Simulation summary

Within DFT (PBEsol), LaMg6Al2 (P4/mmm) (remark: without LO-TO splitting) is found to have a top optical phonon of 374 cm⁻¹.

Within r2SCAN meta-GGA, LiCuHgSnS$_4$ (I$\bar{4}$, tetragonal) is found to have a lowest optical phonon at the zone centre (negative if imaginary) of 47.94 cm⁻¹.